Calculated properties

AsIn4NSb2 in No. 6 by SevenNet-l3i5 (machine-learned potential) -> transverse speed of sound in a polycrystal 1.693 km/s, elastic Debye temperature 184.7 K
Al2GdZn2 in No. 139 by GGA-PBEsol -> transverse speed of sound in a polycrystal 2.955 km/s, elastic Debye temperature 371.8 K
AsBa2In2P3Sr in No. 8 by GGA-PBEsol -> transverse speed of sound in a polycrystal 2.154 km/s, elastic Debye temperature 236.2 K
BAlPSb in R3m by GGA-PBEsol -> transverse speed of sound in a polycrystal 3.772 km/s, elastic Debye temperature 463.9 K
Cs2ZrBrCl5 in Cm by PET-OMAD-S (machine-learned potential) -> transverse speed of sound in a polycrystal 1.310 km/s, elastic Debye temperature 138.5 K
C3Cd2N6Zn in No. 12 by GGA-PBEsol -> transverse speed of sound in a polycrystal 2.408 km/s, elastic Debye temperature 352.4 K
As3Ba2Bi2Sb in No. 1 by PET-OMat-S (machine-learned potential) -> transverse speed of sound in a polycrystal 1.315 km/s, elastic Debye temperature 134.7 K
Al2B4Hf3 in No. 155 by GGA-PBEsol -> transverse speed of sound in a polycrystal 3.705 km/s, elastic Debye temperature 529.4 K
AgN2NaO6 in No. 148 by PBEsol+D3(BJ) -> transverse speed of sound in a polycrystal 1.893 km/s, elastic Debye temperature 276.3 K
Al2Cu2SSe3 in No. 5 by rVV10+U -> transverse speed of sound in a polycrystal 2.591 km/s, elastic Debye temperature 308.4 K
MgMoO4 in No. 63 by optPBE-vdW -> transverse speed of sound in a polycrystal 3.302 km/s, elastic Debye temperature 457.7 K
Cd2SSeTe2Zn2 in No. 6 by GGA-PBEsol -> transverse speed of sound in a polycrystal 1.874 km/s, elastic Debye temperature 208.4 K
In3P2As in Imm2 by GGA-PBEsol -> transverse speed of sound in a polycrystal 2.445 km/s, elastic Debye temperature 273.4 K
NbPd in No. 51 by GGA-PBEsol -> transverse speed of sound in a polycrystal 2.539 km/s, elastic Debye temperature 339.0 K
BeMg7Se8 in No. 156 by PET-OMat-S+D3(BJ) (machine-learned potential) -> transverse speed of sound in a polycrystal 2.165 km/s, elastic Debye temperature 249.7 K
LuGa3SiGe3O14 in C2/m by GGA-PBEsol -> transverse speed of sound in a polycrystal 2.744 km/s, elastic Debye temperature 431.6 K